| Crystal | System | Theory | Mean Bader charge of Hf [e] | Mean Bader charge of Zr [e] | Mean Bader charge of O [e] |
|---|---|---|---|---|---|
| tetragonal (P42/nmc) Hf0.75Zr0.25O2 with uncompensated O vacancies on 6.25% of the O sites | zero stress, one Hf24Zr8O60 special quasirandom structure (SQS) | r2SCAN+rVV10 | 2.67 | 2.28 | -1.37 |